With r²SCAN, we obtain for Ag₂InAsS₄ (Aem2, #39) an E_f of -0.30 eV atom⁻¹.
With r²SCAN+D3(BJ), we obtain for Al₆SbAs₅ (R3, #146) (remark: doubtful: it includes the strain energy of another functional's geometry) an E_f of -0.52 eV atom⁻¹.
With optPBE-vdW, we obtain for PbCd2SnS4 (Pmmm) an E_f of -0.59 eV atom⁻¹.
With SevenNet-0 (machine-learned potential), we obtain for MnWN₂ (P6₃/mmc, #194) an E_f of -0.39 eV atom⁻¹.
Calculations on Zn7S5SeTe (R3m) with optPBE-vdW (remark: doubtful: it includes the strain energy of another functional's geometry) yield an E_f of -0.79 eV atom⁻¹.
Calculations on Co₂Au₆Ni (Fmmm, #69) with r²SCAN yield an E_f of 0.09 eV atom⁻¹.
Calculations on AgZnPS2O2 (C2) with HSE yield an E_f of -1.12 eV atom⁻¹.
Calculations on Zn₆SSeTe₄ (P3m1, #156) with MACE-MPA-0 (machine-learned potential) yield an E_f of -0.54 eV atom⁻¹.
With revTPSS, we obtain for Sc₂CdS₄ thiospinel an E_f of -1.61 eV atom⁻¹.
Calculations on TaNb₃S₅Te₃ (P3m1, #156) with HSE06+D3(BJ) (remark: doubtful: it includes the strain energy of another functional's geometry) yield an E_f of -0.94 eV atom⁻¹.
With GGA-PBEsol, we obtain for Co₃Au₂AgPb₂ (Amm2, #38) an E_f of 0.36 eV atom⁻¹.
Calculations on C10H8N2 (P21/c) with rVV10 yield an E_f of 0.05 eV atom⁻¹.
With RPA@r²SCAN, we obtain for ZrPdAg (I4mm, #107) an E_f of -0.48 eV atom⁻¹.
Calculations on CsFe₂As₂ (I4/mmm, #139) with r²SCAN (remark: doubtful) yield an E_f of -0.23 eV atom⁻¹.
Calculations on NbSn₄S₈Se₂ (P3m1, #156) with r²SCAN+rVV10 yield an E_f of -0.65 eV atom⁻¹.
Calculations on SrBaZrVO₆ (F4̄3m, #216) with r²SCAN yield an E_f of -3.31 eV atom⁻¹.
Calculations on AlHfTi₂N₄ (P2/m, #10) with optPBE-vdW (remark: doubtful: it includes the strain energy of another functional's geometry) yield an E_f of -1.63 eV atom⁻¹.
Calculations on Mo₁₇O₄₇ (P2/m, #10) with LDA (remark: doubtful: it includes the strain energy of another functional's geometry) yield an E_f of -2.37 eV atom⁻¹.
Calculations on Pt₂MoS₄Se₂ (P6̄m2, #187) with LDA (remark: doubtful: it includes the strain energy of another functional's geometry) yield an E_f of -0.18 eV atom⁻¹.
With r²SCAN, we obtain for Li7Au2 (P-31m) an E_f of -0.26 eV atom⁻¹.
With GGA-PBEsol, we obtain for CsBaH₃ (Pm3̄m, #221) an E_f of -0.31 eV atom⁻¹.
With BLYP, we obtain for TaRuCu3Pt (Cm) (Cm order with 33% unlike pairs) (remark: doubtful: it includes the strain energy of another functional's geometry) an E_f of 0.01 eV atom⁻¹.
Calculations on MgY2SiO6 (R-3) with LDA (remark: doubtful: it includes the strain energy of another functional's geometry) yield an E_f of -3.55 eV atom⁻¹.
With vdW-DF-C09, we obtain for In₅AlP₅Bi (P3m1, #156) (remark: doubtful: it includes the strain energy of another functional's geometry) an E_f of -0.13 eV atom⁻¹.
With optB88-vdW, we obtain for LiHfRhPb (F4̄3m, #216) an E_f of -0.40 eV atom⁻¹.
Calculations on Sc₃Pd₂Ag (P4/mmm, #123) with MACE-MPA-0 (machine-learned potential) yield an E_f of -0.69 eV atom⁻¹.
Calculations on PtZrVTe₆ (Cm, #8) with BEEF-vdW (remark: doubtful: it includes the strain energy of another functional's geometry) yield an E_f of -0.45 eV atom⁻¹.
With LDA, we obtain for Zr₃Ti₃Ir₂ (R32, #155) (remark: doubtful: it includes the strain energy of another functional's geometry) an E_f of -0.49 eV atom⁻¹.
Calculations on Ag₃GeS₄ (Pmn2₁, #31) with MS2 (remark: doubtful: it includes the strain energy of another functional's geometry) yield an E_f of -0.10 eV atom⁻¹.
With r²SCAN, we obtain for C₄Cl₃CoO₄Si (R3, #146) (remark: doubtful: it includes the strain energy of another functional's geometry) an E_f of -0.91 eV atom⁻¹.
With r²SCAN, we obtain for CaRhH₆ (R3̄m, #166) an E_f of -0.19 eV atom⁻¹.
With WC, we obtain for NaLa₂O₃H (Immm, #71) an E_f of -2.42 eV atom⁻¹.